DFT results

Ti3Pt2NiSi3 (P3m1) by DFT-PBEsol => compression modulus 175 GPa
ordered Hg0.4Zn0.6Se0.8Te0.2 (R3m), neutral Zn antisite on the Te site (Zn_Te), relative to the pure elements, supercell of 40 atoms by DFT-PBEsol => ΔE_f 3.05 eV
Ni3Sb (Pm-3m) by SG4 => DOS within ~0.4 eV of E_F 0.773 states/eV per atom
TaVSi2As2 (P4mm), neutral As antisite on the Si site (As_Si), relative to the pure elements, supercell of 24 atoms by MS-PBEl (remark: doubtful: it includes the strain energy of another functional's geometry) => ΔE_f 0.65 eV
Cr2Hf2C3 (C2/m), (001) surface, 9.7 Å film by DFT (r2SCAN) (remark: doubtful) => DOS within ~0.2 eV of E_F 0.297 states/eV per atom, spin polarization near the Fermi level 25.31 %, highest spin magnetic moment among all atomic sites 2.255 μB
calcium titanate-type MgAl2O4 by r²SCAN+D3(BJ)-ATM => computed largest spacing between adjacent energy levels near the Fermi level 6.165 eV, computed E_LUMO − E_HOMO 6.165 eV
Ba2CN2Br2 (C2/m), (010) surface, 4.6 Å film by DFT-PBEsol => computed minimum direct band gap 3.315 eV
CsIBr (Cm) by hybrid DFT (HSE06) => G_H 1.52 GPa, modulus of elasticity (Hill average) 4.22 GPa, E_mix (ref. CsBr2 and CsI2, both C2/m) -11.19 meV/atom, polycrystalline Poisson's ratio ν (Hill average) 0.385, speed of sound (longitudinal, polycrystalline) 1.548 km s⁻¹, isotropic aggregate V_S 0.669 km s⁻¹
Ca3Pd4Al4 (I-42m), neutral Pd-site vacancy (V_Pd), 33-site supercell by rMS-RPBEl => DOS within ~0.4 eV of E_F 0.451 states/eV per atom
MoRuAl4(010) surface (Cmmm), film 4.2 angstroms in thickness by DFT-PBEsol => vacuum work function 3.47 eV
TiSnGe2O8 (Immm) by DFT-PBEsol => conduction-band effective mass 0.99 mₑ
LaPt4Zn2Al (R-3m), neutral Pt-site vacancy (V_Pt) (4-fold site), relative to the pure elements, supercell of 32 atoms by optPBE-vdW (remark: doubtful: it includes the strain energy of another functional's geometry) => ΔE_f 1.15 eV